Calculated properties

gallium arsenide, Sn<sub>As</sub> center, charge 0, spin 1/2, about C1 symmetry, nucleus: As with 4 Ga at 2.43 to 2.46 Å, 4.09 Å from the atom with the most spin by DD-PBE0 on HSE06 geometries (remark: probably depends on the cell's size; sensitive to the k-mesh; the isotropic part lacks core polarization) => isotropic part of the ⁷⁵As hyperfine interaction 2.92 MHz, b(⁷⁵As) (anisotropic hf term, A∥ = a + 2b) 10.4 MHz
4H-SiC (P63mc), Cl on C's site next to P on Si's site, 4H polytype, charge +2, on the C site with 4 Si at 1.89 Å and the Si site with 4 C at 1.89 to 1.90 Å, atom: Cl with 3 Si at 2.24 to 2.28 Å and 1 P at 2.74 Å, part of the defect by PBEsol ΔSCF on r2SCAN geometries (remark: such values missed their lab check, which had only other elements) => Cl 2p XPS chemical shift vs. Cl on the C site (q = +3) -0.86 eV
SiO<sub>2</sub> in a low-density amorphous state, one NO molecule, energetically preferred site in one glass model, centered 3.27 Å from the nearest atom of the unperturbed network, closest approach N–O at 3.06 Å by r2SCAN+rVV10 (remark: not checked against measurements; the glass is a bond-switching model; the search can miss sites where the gas takes an electron or reacts) => incorporation energy relative to the isolated gas species (negative if bound) -0.34 eV, ZPE correction to E<sub>sol</sub> 0.02 eV
beta-silicon nitride (#176), (C<sub>N</sub>–Mg<sub>Si</sub>) defect complex, ground-state structure at each charge state q by HSE06 hybrid DFT (remark: the supercell may bias an open shell's anisotropy; not checked against measurements) => strain derivative of the formation energy in charge state 0 under tensile biaxial strain in the (001) plane -366 meV/%, strain derivative of the defect formation energy for uniaxial stress along [100] (tensile strain positive), charge state 0, minimum over defect orientations -151 meV/%, maximum ∂E<sub>form</sub>/∂ε over orientations, uniaxial tension along [100] with lateral relaxation, charge state 0 -40 meV/%
strontium fluoride (#225), CaF2 prototype, tensile axis ∥ [100], all other σ<sub>ij</sub> = 0 by r2SCAN meta-GGA (remark: not checked against measurements; approximate; only a few wavevectors were tested) => ideal strength (true stress, limited by phonon instability) 15.5 GPa, engineering strain at which the crystal first becomes unstable in tension 15.4 %
OH-terminated Si(111) (one OH per top-layer Si), etch step (*Si)3Si(OH) + HF(g) + H2O(g) → (*Si)3SiF + H2O(g) + H2O(g) (HF replacing OH, with H2O as the proton's relay), in-plane cell area of 1.15 nm² by r2SCAN+rVV10 (remark: this method missed its lab check on barriers; a higher saddle may lie on the way) => activation barrier relative to the adsorbed reactants 0.89 eV, E<sub>TS</sub> (relative to separated reactants) -0.90 eV, activation energy of the reverse reaction starting from the adsorbed products 0.63 eV, overall activation energy (maximum energy rise from any state to any later state, desorption included) 1.49 eV
aluminum nitride, Hg<sub>Al</sub> center, charge +1, spin 1, about Cs symmetry, nucleus: Hg with 4 N at 2.11 to 2.26 Å, part of the defect, 2.26 Å from the atom with the most spin by HSE06 hybrid DFT (remark: the isotropic part lacks core polarization) => smallest principal ¹⁹⁹Hg hyperfine interaction constant by absolute value -1469 MHz, intermediate-magnitude principal value of the ¹⁹⁹Hg hyperfine tensor -1471 MHz, largest-magnitude principal value of the ¹⁹⁹Hg hyperfine tensor -1608 MHz
ordinary near-interface As–As bond in Al<sub>2</sub>O<sub>3</sub>/GaAs(001) (As-terminated substrate), 1.0 Å into the GaAs from interface 1, the upper As-terminated (001) face of GaAs against Al2O3, at a site bonded to 1 As + 2 Ga by HISS (remark: one site in one model; one charge is only metastable; the same calculation in HSE06 missed its lab check) => trap energy E<sub>T</sub> − E<sub>V</sub> for the 0/-1 transition, with respect to the GaAs valence band 1.72 eV
MoCp2 adsorbed on Si-terminated Mo5Si3(110) by RPBE//rev-vdW-DF2 (remark: the same calculation in rev-vdW-DF2 missed its lab check) => E<sub>form</sub> (ref. Mo(s), CH<sub>4</sub>(g), H<sub>2</sub>(g)) 12.75 eV
HfZrO4 (Pc), Fe on Hf's site, net spin 5 μB at charge -1 and 4 μB at charge -2 by DD-r2SCAN (remark: the host also self-traps holes; such values missed their lab check) => vertical photoluminescence energy for hole capture at charge -2 2.86 eV, vertical absorption energy for exciting a valence band electron to the defect at charge -1 4.88 eV
wurtzite CdS (P63mc) with In on 2.78% of the Cd sites (5.5×10²⁰ cm⁻³), periodic array of neutral dopants, at the undoped r2SCAN+rVV10 lattice, no spin-orbit coupling by r2SCAN meta-GGA (remark: the same calculation in HSE06 missed its lab check) => calculated carrier-induced bandgap shift at matched electron density (undoped host, uniform neutralising background) -0.016 eV, blue shift of the absorption edge of the undoped host at the same electron concentration in jellium 1.077 eV, optical effective mass m*<sub>opt</sub> of the dopant-free host with as many extra electrons and a uniform neutralizing background 0.375 m_0, unscreened plasma frequency of the undoped host with the same number of electrons in a jellium background 1.43 eV
MoN (Pnma), V on Mo's site by r2SCAN meta-GGA (remark: not checked against measurements; the perfect host can distort, which makes this less sure) => solution energy of V relative to bulk V and bulk Mo -1.35 eV
a-Si<sub>2</sub>N<sub>2</sub>O (1.7 NH<sub>2</sub> nm⁻², 3.4 OH nm⁻², 3.4 NH nm⁻²), etch step (*N)(*O)2Si(OH) + H2O(g) → (*N)(*O)Si(OH)2 + *OH (H2O breaking the Si-O back bond, with a neighbouring group of the surface as the proton's relay), Si site, reactant r(Si-O) = 1.62, 1.63, 1.63 Å and r(Si-N) = 1.71 Å, rupture of the 1.63 Å bond, A<sub>cell</sub> = 1.18 nm² by transition-state theory on r2SCAN+rVV10 (remark: this method missed its lab check on barriers; a lower path may exist; its edge-sharing tetrahedra may be unusually reactive; one patch of a glass that a learned potential made; one site of one small amorphous model; the surface is metastable, as it has a lower form) => decadic logarithm of the barrier-crossing frequency per vacant site in s⁻¹ from the gas at 1 Torr and 250 °C -15.3, decadic logarithm of the barrier-crossing frequency per vacant site in s⁻¹ from the gas at 1 Torr and 600 °C -8.4, log₁₀ of the surface reaction rate constant k (s⁻¹) from the adsorbed state at 25 °C -31.8, log₁₀ of the surface reaction rate constant k (s⁻¹) from the adsorbed state at 250 °C -12.6, log₁₀ of the surface reaction rate constant k (s⁻¹) from the adsorbed state at 600 °C -2.4
gallium zinc oxide (amorphous, 1 Ga per 2 Zn), O atom (neighbours Ga at 1.86 Å (which has 4 O), Zn at 2.02 Å (3 O), Zn at 2.03 Å (5 O), Zn at 2.15 Å (4 O); 2.67 Å from the defect) at an O vacancy (charge 0; the missing O was bonded to 1 Ga and 3 Zn; nearest metals Zn at 1.5 Å, Ga at 1.7 Å, Zn at 2.2 Å, Zn at 2.2 Å and Zn at 3.3 Å), spectral broadening 1 eV, measured ZnO peak used as the energy calibration standard by r2SCAN with a full core hole (remark: such values missed their lab check; a learned potential made the glass) => oxygen K-edge XAS onset (0.25 Mb cross-section threshold) 531.78 eV, centre of gravity of the oxygen K-edge X-ray absorption spectrum over 528–548 eV 538.63 eV, E<sub>peak</sub> (O K-edge XAS, peak 1 of 3) 534.2 eV, energy of the 2nd of 3 maxima in the oxygen K-edge X-ray absorption spectrum 535.7 eV, O K-edge absorption peak energy (3rd of 3 peaks) 537.9 eV
gas-phase protonolysis TS for NiCl<sub>2</sub> + HI → NiClI + HCl, S = 1 pathway by ωB97X-D3(BJ) => abs(ν<sub>imag</sub>) 663 1/cm, net Hirshfeld charge on the first reactant moiety -0.07 e, integrated spin density on the atoms of reactant 1 1.88
monoclinic hafnium oxide, (Mg<sub>Hf</sub>–Y<sub>Hf</sub>) defect complex, charge 0, spin 1/2, about C1 symmetry, nucleus: Hf with 7 O at 2.09 to 2.26 Å, 3.1 Å from the atom with the most spin by HSE06 hybrid DFT (remark: the isotropic part lacks core polarization) => hafnium-177 hyperfine interaction tensor eigenvalue closest to zero -6.35 MHz, ¹⁷⁷Hf A-tensor eigenvalue of intermediate magnitude -7.16 MHz, ¹⁷⁷Hf A-tensor eigenvalue of largest magnitude -7.47 MHz
indium gallium oxide (amorphous, 3 In per 1 Ga), O atom (neighbours Ga at 1.93 Å (which has 4 O), In at 2.20 Å (5 O), In at 2.37 Å (5 O), In at 2.42 Å (6 O); 3.18 Å from the defect) at an O vacancy (charge 0; the missing O was bonded to 2 In and 2 Ga; nearest metals Ga at 1.7 Å, In at 2.3 Å, Ga at 2.4 Å, In at 2.5 Å and Ga at 3.5 Å) by HSE06 ΔSCF on r2SCAN geometries (remark: not checked against measurements; a learned potential made the glass; the structure isn't a minimum in HSE06; it may ionize in a larger cell) => E<sub>B</sub>(O 1s) − ⟨E<sub>B</sub>(O 1s, defect-free film)⟩ 0.61 eV
non-crystalline In–Ga–Zn oxide with [In]:[Ga]:[Zn] = 2:1:1, O atom (bonded to 2 In, 1 Ga and 1 Zn at 2.00 to 2.23 Å), quenched structure 8, no defects by r2SCAN meta-GGA (remark: such values missed their lab check; a learned potential made the glass) => electric quadrupole coupling constant C_Q of the O-17 nucleus -2.13 MHz, asymmetry η<sub>Q</sub> of the quadrupole coupling tensor 0.44
cubic bixbyite In<sub>2</sub>O<sub>3</sub>(111) with a hydroxylated surface of 3.4 bridging OH/nm², etch step *In + *OH + HF(g) → *In-F + H2O(g) (HF turning OH into H2O), in-plane cell area of 1.78 nm² by r2SCAN+rVV10 (remark: not checked against measurements; no saddle was found; the barrier from the intact adsorbed state is unknown) => activation energy relative to the start of the reaction path 0.00 eV
N_O defect in a-In-Ga-O (In/Ga = 1/5), at an O site with original Ga–O bond lengths of 1.84, 1.91 and 1.95 Å, E<sub>F</sub> at the CBM, referenced to ½N<sub>2</sub> and ½O<sub>2</sub> by DD-PBE0 (remark: a learned potential made the glass; not checked against measurements, and a related check on crystals missed; one site in one model) => E^f (q = +1) 6.32 eV, E^f (q = -1) 2.75 eV
thermal ALD of TiSi2 on Si-terminated C54-TiSi2(111) from Ti(N(CH3)2)2Cl2, then SiH3Cl, doses: 10 Pa for 2 s then 100 Pa for 10 s, with 5 s purges by a mean-field microkinetic model on optB88-vdW//rev-vdW-DF2 (worse than guessing on published processes) (remark: this model missed its lab check; growth from the precursor alone may be false; the model has no sink for the precursor's carbon, so any that stays limits growth; some by-products' volatility is assumed; saturation is unsure, as dense layers rebuild the surface; no growth of TiSi2, with solid SiC favoured; that may be false, as this functional puts deposition too far uphill; the precursor alone deposits more if its residues can form a compound) => net number of Si atoms deposited per unit area per cycle at 300 °C 0.014 atoms/nm², net number of Ti atoms deposited per unit area per cycle at 300 °C 0.0071 atoms/nm², net number of Si atoms deposited per unit area per cycle at 400 °C 0.0094 atoms/nm², net number of Ti atoms deposited per unit area per cycle at 400 °C 0.00 atoms/nm²
β-Ga2O3 (C2/m), S on O's site next to a vacancy of O, on the O site with 3 Ga neighbours at a mean 1.91 Å and the O site with 4 Ga neighbours at a mean 2.01 Å, net spin 1 μB at charge +3 and 0 μB at charge +2 by DD-r2SCAN (remark: one charge is never the lowest (negative U); the same atoms are lower as another defect; the pair isn't bound at some charges; the host also self-traps holes; such barriers missed their lab check, and real ones can be far lower) => ΔE<sub>b</sub> for hole capture, q = +2 (classical, from potential energy curves along the configuration coordinate) 0.00 eV, Marcus-theory energy barrier to hole capture, initial charge +2 0.01 eV
single Ge interstitial in amorphous SiOₓ, x = 1.5, for q = 0, averaged over cells with only the lowest-energy site of each counted by PBEsol on r2SCAN geometries (remark: not checked against measurements; the glass is a bond-switching model) => solution energy relative to bulk Ge 1.86 eV, E<sub>sol</sub> (ref. free Ge atom) -2.29 eV
indium gallium oxide (amorphous, 1 In per 1 Ga), In atom (bonded to 5 O; 3.10 Å from the defect) at an O vacancy holding one H (charge -1; as H on metal; the missing O was bonded to 3 In and 1 Ga; nearest metals Ga at 1.9 Å, In at 2.4 Å, In at 2.6 Å, In at 2.7 Å and In at 3.1 Å) by r2SCAN meta-GGA (remark: such values missed their lab check, which had only other elements; a learned potential made the glass; it may ionize in a larger cell; metals trap two of the electrons, and in HSE06 such forms are almost never as stable as charge +1; includes a lasting rearrangement of the glass) => C_Q (e²qQ/h) of ¹¹⁵In 289 MHz, asymmetry η<sub>Q</sub> of the quadrupole coupling tensor 0.62
bilayer of GaSe-type GaInSe2 (Se-In-Ga-Se from the bottom) on GaSe-type GaInSe2 (Se-Ga-In-Se from the bottom) in AbbA CbbC stacking, site letters run upward through the stack, cations lowercase and anions uppercase by rev-vdW-DF2 (remark: not checked against measurements) => interlayer shear mode frequency in the rigid-layer approximation 13.0 1/cm, LB mode frequency (rigid-layer approximation) 23.0 1/cm
WSe<sub>2</sub>(1L)/In<sub>2</sub>S<sub>3</sub>(1L) stack (polar In<sub>2</sub>S<sub>3</sub>, α-In<sub>2</sub>Se<sub>3</sub> prototype), 2×2 on √3×√3R30°, polar layer lattice-matched by strain, shift on flipping the polar layer from P away from WSe<sub>2</sub> to P toward it by optB86b-vdW (remark: not checked against measurements; rough, as the gap is nearly or fully closed; sensitive to the choice of valence shells) => energy change ΔE 1.23 meV/Å²
clean Ge(100)-p(2×2) surface with asymmetric dimers, O atom (bonded to H and C) of intact adsorbed EtCOOH, θ = 0.78 nm⁻² by r2SCAN ΔSCF on r2SCAN+rVV10 geometries (remark: not checked against measurements; less sure, as electrons probably drifted into a level that the hole pulls down) => core-level O 1s binding-energy shift (relative to O bonded to H and C in gaseous EtCOOH) -1.24 eV, final-state (screening) part of the O 1s shift (relative to O bonded to H and C in gaseous EtCOOH) -2.64 eV
Y-doped, O-deficient tetragonal Hf<sub>0.25</sub>Zr<sub>0.75</sub>O<sub>2</sub> (P42/nmc) with Y on 6.25% of cation sites and compensating vacancies on 1.56% of O sites, relaxed lattice parameters and positions (zero stress), one Zr<sub>23</sub>Hf<sub>7</sub>Y<sub>2</sub>O<sub>63</sub> SQS, no configurational averaging by r2SCAN+rVV10 => average Bader charge per Y atom 2.26 e, average Bader charge per Zr atom 2.70 e, average Bader charge per Hf atom 2.74 e, average Bader charge per O atom -1.36 e
InAl<sub>3</sub>As<sub>4</sub> (#215), Ni<sub>In</sub> center, ordered alloy, elemental reference states for all atomic chemical potentials by rev-vdW-DF2 with HSE06 band edges (remark: not checked against measurements) => formation energy with the Fermi level at midgap 1.45 eV, favoured charge state with the Fermi energy at the middle of the band gap -1 e
thermal ALD of Ru on Ru(10-11) from Ru(dmbd)(CO)3, then H2O, doses: 10 Pa for 2 s then 100 Pa for 10 s, with 5 s purges, dmbd: 2,3-dimethylbutadiene by a mean-field microkinetic model on RPBE//rev-vdW-DF2 (worse than guessing on published processes) (remark: this model missed its lab check; the precursor already loosens a ligand as it lands; the model has no sink for the precursor's carbon, so any that stays limits growth; no growth of Ru, with solid C favoured; that may be false, as this functional puts deposition too far uphill) => net number of Ru atoms deposited per unit area per cycle at 100 °C 0.00 atoms/nm², net number of Ru atoms deposited per unit area per cycle at 200 °C 0.00 atoms/nm², net number of Ru atoms deposited per unit area per cycle at 300 °C 0.095 atoms/nm²
clean monoclinic WO<sub>3</sub>(001) surface, etch step NF3(g) → F (on 1 W) + NF2 (on 1 O) (NF3 breaking its N-F bond), cell area 1.08 nm² by r2SCAN+rVV10 => fluorine-nitrogen distance in the transition-state geometry, for the bond that breaks 2.05 angstrom, lower bound for the TS imaginary mode (magnitude) 222 1/cm
non-crystalline In–Ga–Zn oxide with [In]:[Ga]:[Zn] = 1:3:2, Ga atom (neighbours O at 1.82, 1.84 and 1.86 Å; H at 1.60 Å; nearest metal Zn at 2.99 Å; 1.6 Å from the defect) at an O vacancy with one H 2.2 Å away (charge -1; as H on metal; the missing O was bonded to 3 Ga; the metals nearest to the vacant site are Ga at 1.6 Å, Ga at 1.6 Å, Ga at 2.5 Å, Ga at 3.2 Å and Ga at 3.3 Å) by HSE06 ΔSCF on r2SCAN geometries (remark: not checked against measurements; a learned potential made the glass; metals trap two of the electrons, and in HSE06 such forms are almost never as stable as charge +1; without the cell's charged background, about 0.2 eV higher per unit of positive charge) => E<sub>B</sub>(Ga 2p) − ⟨E<sub>B</sub>(Ga 2p, defect-free film)⟩ -0.29 eV